non-crystalline HfSiO4, reaction Si-O + CH3OH → Si-OCH3 + H-O of one molecule with one Si-O bond, attack at the Si of one SiO4 unit, 1.62 Å bond taken as typical, leaving O shared by 2 Si with a bridging angle of 133°
functional: transition-state theory on r2SCAN+rVV10
remark: not checked against measurements; a learned potential made the glass; no tunnelling or back reaction
log10 of the frequency factor in s⁻¹ at 25 °C, zero-point term included: 15.1
log10 of the frequency factor in s⁻¹ at 400 °C, zero-point term included: 13.9
log10 of the frequency factor in s⁻¹ at 900 °C, zero-point term included: 13.6

non-crystalline InGaZnO4, reaction In-O + H2 → In-H + H-O of one molecule with one In-O bond, site: one bond selected for low TS energy, length: 2.09 Å, attacked In neighbours: 5 O, leaving O neighbours: 1 Zn + 2 In, angles to the bond at O: 93°, 132°
functional: transition-state theory on r2SCAN+rVV10
remark: not checked against measurements; a learned potential made the glass; other bonds change too; reducing the cations instead may be far more favourable; no tunnelling or back reaction
log10 of the frequency factor in s⁻¹ at 25 °C, zero-point term included: 12.9
log10 of the frequency factor in s⁻¹ at 400 °C, zero-point term included: 12.6
log10 of the frequency factor in s⁻¹ at 900 °C, zero-point term included: 12.4

non-crystalline ZrSiO4, reaction Si-O + H2 → Si-H + H-O of one molecule with one Si-O bond, at a representative 1.67 Å Si–O bond, with the attacked Si coordinated by 4 O, and the leaving O by 1 Si and 2 Zr at 126° and 129° to that bond
functional: transition-state theory on r2SCAN+rVV10
remark: not checked against measurements; a learned potential made the glass; includes the molecule's move from another atom, where it may react more easily; no tunnelling or back reaction
log10 of the frequency factor in s⁻¹ at 25 °C, zero-point term included: 12.7
log10 of the frequency factor in s⁻¹ at 400 °C, zero-point term included: 12.6
log10 of the frequency factor in s⁻¹ at 900 °C, zero-point term included: 12.5

non-crystalline GeS2, reaction S-S + CH3OH → S-OCH3 + H-S of one molecule with one S-S bond, at one typical 2.05 Å bond, attacked S bonded to 1 S and 1 Ge, leaving S bonded to 1 S and 1 Ge at 101° to the bond
functional: transition-state theory on r2SCAN+rVV10
remark: not checked against measurements; a learned potential made the glass; the highest of 2 saddles; no tunnelling or back reaction
log10 of the frequency factor in s⁻¹ at 900 °C, zero-point term included: 13.3

non-crystalline TeO2, reaction Te-O + NH3 → Te-NH2 + H-O of one molecule with one Te-O bond, scission of one 2.12 Å bond chosen for its low-energy product, with 4 O around the attacked tellurium and 2 Te subtending 141° at the leaving oxygen
functional: transition-state theory on r2SCAN+rVV10
remark: not checked against measurements; a learned potential made the glass; other bonds change too; the highest of 2 saddles; rough, as the saddle's unstable mode wasn't resolved; no tunnelling or back reaction
log10 of the frequency factor in s⁻¹ at 900 °C, zero-point term included: 12.7

BPSG (Si28B6P4O75 model, Si:B:P = 14:3:2), reaction Si-O + HCl → Si-Cl + H-O of one molecule with one Si-O bond, local geometry of one site picked for a low-energy final state: 1.6 Å bond from the attacked Si (4 O ligands) to the leaving O (bound to 1 B and 1 Si, 140° apart)
functional: transition-state theory on r2SCAN+rVV10
remark: not checked against measurements; the glass is a bond-switching model; rough, as the saddle's unstable mode wasn't resolved; no tunnelling or back reaction
log10 of the frequency factor in s⁻¹ at 25 °C, zero-point term included: 11.1
log10 of the rate constant in s⁻¹ from the pre-reaction complex at 400 °C: -2.7
log10 of the number of reactions per bond per second at 400 °C when equilibrated with the gas at 1 bar: -6.9
log10 of the frequency factor in s⁻¹ at 400 °C, zero-point term included: 11.6
log10 of the rate constant in s⁻¹ from the pre-reaction complex at 900 °C: 3.5
log10 of the number of reactions per bond per second at 900 °C when equilibrated with the gas at 1 bar: -1.7

low-k organosilicate glass (SiCOH) with a 1:1 CH3:Si ratio (Si22C22O33H66 supercell), reaction Si-O + CH3OH → Si-OCH3 + H-O of one molecule with one Si-O bond, for one 1.63 Å Si–O bond selected for low transition-state energy, attacked Si coordinated by 3 O and 1 C, leaving O by 2 Si, Si–O–Si angle 132°
functional: transition-state theory on r2SCAN+rVV10
remark: not checked against measurements; the glass is a bond-switching model; the highest of 2 saddles; no tunnelling or back reaction
log10 of the frequency factor in s⁻¹ at 25 °C, zero-point term included: 13.0
log10 of the rate constant in s⁻¹ from the pre-reaction complex at 400 °C: 0.9
log10 of the number of reactions per bond per second at 400 °C when equilibrated with the gas at 1 bar: -3.4
log10 of the frequency factor in s⁻¹ at 400 °C, zero-point term included: 12.3
log10 of the rate constant in s⁻¹ from the pre-reaction complex at 900 °C: 5.5
log10 of the number of reactions per bond per second at 900 °C when equilibrated with the gas at 1 bar: -0.1